GaSb, point defect Er_Ga; r2SCAN+rVV10; QTAIM charge of the Er atom with the defect in the 0 charge state: 1.58 e
monoclinic HfO2, point defect Er_Hf; r2SCAN meta-GGA; QTAIM charge of the Er atom with the defect in the +1 charge state: 2.19 e; QTAIM charge of the Er atom with the defect in the -1 charge state: 2.20 e
anatase (O2Ti), point defect Er_Ti; r2SCAN meta-GGA; QTAIM charge of the Er atom with the defect in the -1 charge state: 2.18 e